DFT results

At the r²SCAN+rVV10 level, rhodium incorporated on the nickel sublattice (RhNi) (next to 7 Al, 1 Cu and 6 Ni) in Ni$_6$CuAl$_5$ [C2/m, No. 12] (1 of 12 replaced) shows a substitution energy of -0.66 eV.
At the r²SCAN+rVV10 level, antimony incorporated on the tin sublattice (SbSn) (site 1 of 2) in MoPd$_{12}$Sn$_3$ [P4/mmm, No. 123] (1 of 6 replaced) shows a substitution energy of 0.65 eV.
According to r²SCAN+D3(BJ), Ru substituting for Nb in Mg2ScNbO6 [R3] (1 in 4) has a substitution energy of 6.75 eV.
According to r²SCAN-L, zirconium incorporated on the tantalum sublattice (ZrTa) (site 5 of 5) in Ta$_5$C$_2$N$_3$ [Cm, No. 8] (1 of 15 replaced) (remark: doubtful: it includes the strain energy of another functional's geometry) has a substitution energy of 0.25 eV.
At the DFT-PBEsol level, bismuth incorporated on the tantalum sublattice (BiTa) in rock-salt tantalum carbide [Fm$\bar{3}$m, No. 225] (1 of 27 replaced) shows a substitution energy of 7.36 eV.
At the PET-OMAD-S (machine-learned potential) level, silicon incorporated on the selenium sublattice (SiSe) (site 1 of 2) in 4H(b)-tantalum diselenide (1 of 24 replaced) (remark: doubtful: it includes the strain energy of another functional's geometry) shows a substitution energy of 2.15 eV.
At the DFT-HSE06 level, V substituting for Ta in Ti3TaC2N2 [R-3m] (1 in 4) shows a substitution energy of 0.47 eV.
According to PET-OMat-S (machine-learned potential), arsenic incorporated on the copper sublattice (AsCu) (site 1 of 2) in Cu$_3$SbSe$_4$ [I$\bar{4}$2m, No. 121] (1 of 12 replaced) has a substitution energy of 1.31 eV.
At the vdW-DF-C09 level, tellurium incorporated on the selenium sublattice (TeSe) (site 1 of 4) in Pb$_7$S$_3$Se$_4$ [Cm, No. 8] (1 of 12 replaced) (remark: doubtful: it includes the strain energy of another functional's geometry) shows a substitution energy of 0.58 eV.
According to DFT-r2SCAN, scandium incorporated on the titanium sublattice (ScTi) in TiCu$_2$Al$_4$ [R3m, No. 160] (1 of 4 replaced) has a substitution energy of 0.58 eV.
According to DFT-HSE06, tungsten incorporated on the vanadium sublattice (W$_\text{V}$) in VCr$_2$AlB$_4$ [Pmmm, No. 47] (1 of 4 replaced) has a substitution energy of 1.68 eV.
At the MACE-MPA-0 (machine-learned potential) level, palladium incorporated on the silicon sublattice (PdSi) in akimotoite (magnesium metasilicate) (1 of 14 replaced) shows a substitution energy of 7.13 eV.